Simulation summary

crystal  system  functional  Wiberg bond order from Ru to the ligand's phosphoryl O  smallest Wiberg bond order among the Ru–OH2 bonds  largest Wiberg index between ruthenium and any aqua ligand
Ru(C₂H₇O₇P₂)(H₂O)₅²⁺ (aq)  octahedral, doublet, ligand bound by 1 phosphoryl O, protonated at alcohol O and phosphoryl O ×3; ligand, in any protonation state: 1-hydroxyethane-1,1-diphosphonate  ωB97M-V/SMD//B3LYP-D4 with no outer waters  0.49  0.34  0.42